Computed values

formula	space group	case	functional	remark	result
Ru-Al compound RuAl	Pm-3m, #221	vacancy-mediated migration of In, occupying the Ru lattice site, associated with a missing Ru atom	r2SCAN meta-GGA	-	Bader atomic charge of indium in the transition-state configuration -0.29 e; In magnetic moment at the saddle point 0 μB; transition-state relaxation volume 10.5 Å3; shortest In–Al separation in the transition-state geometry 2.74 Å; shortest In–Ru separation in the transition-state geometry 2.85 Å
zirconium silicide ZrSi2	Cmcm, #63	vacancy-mediated migration of In, replacing Si, paired with a vacancy on the Si sublattice, axis lengths c < a < b	r2SCAN meta-GGA	-	indium Bader net charge in the minimum-energy state -0.11 e; magnetic moment of In in the lowest-energy state 0 μB; defect relaxation volume in the ground state 3.3 Å3; minimum In-Si distance in the ground state 2.69 Å; minimum In-Zr distance in the ground state 2.91 Å
ruthenium silicide RuSi	Pm-3m, #221	In_Ru	r2SCAN meta-GGA	-	Bader charge on In 0.55 e; local magnetic moment on In 0 μB; V_rel 11.0 Å3; shortest In-Si interatomic distance 2.66 Å; shortest In-Ru interatomic distance 2.91 Å
zinc-blende CdTe	-	(In_Cd–P_Te) defect complex, charge 0, atom: In with 1 P at 2.51 Å and 3 Te at 2.87 Å, part of the defect	r2SCAN meta-GGA	-	net Bader charge on In in the ground state 0.86 e
amorphous W2C with one added In atom	-	inserted into the largest voids, then relaxed, average over sites	r2SCAN meta-GGA	a learned potential made the glass	QB(In) at the TS of the lowest-Ea hop 0.32 e; Bader volume of In at the transition state of the easiest hop 15.8 Å3; atomic magnetic moment of In at the saddle of the minimum-barrier hop 0 μB; NN distance of In (saddle point, lowest-barrier hop) 2.32 Å
monoclinic Ga2O3	-	(In_Ga–Ga_i) defect complex, charge +3, on the Ga site with 4 O at 1.84 to 1.87 Å and the Ga site with 6 O at 1.94 to 2.07 Å, atom: In with 6 O at 2.08 to 2.22 Å, part of the defect	r2SCAN meta-GGA	-	net Bader charge on In in the ground state 1.99 e
amorphous Ni60Nb40 with one added In atom	-	inserted into the largest voids, then relaxed, average over sites	r2SCAN meta-GGA	a learned potential made the glass	QB(In) at the TS of the lowest-Ea hop 0.08 e; Bader volume of In at the transition state of the easiest hop 16.8 Å3; atomic magnetic moment of In at the saddle of the minimum-barrier hop 0 μB; NN distance of In (saddle point, lowest-barrier hop) 2.44 Å
palladium silicide Pd2Si	P-62m, #189	vacancy-mediated migration of In, occupying the Pd lattice site, associated with a missing Pd atom	r2SCAN meta-GGA	-	Bader atomic charge of indium in the transition-state configuration 0.76 e; In magnetic moment at the saddle point 0 μB; transition-state relaxation volume 9.5 Å3; shortest In–Pd separation in the transition-state geometry 2.57 Å; shortest In–Si separation in the transition-state geometry 2.77 Å
In on Zr's site in amorphous ZrB2	-	mean over sites	r2SCAN meta-GGA	a learned potential made the glass	Bader charge on the In atom 0.50 e; VB(In) 17.1 Å3; magnetic moment of In 0 μB; d_min(In–X), X = any neighbouring atom 2.42 Å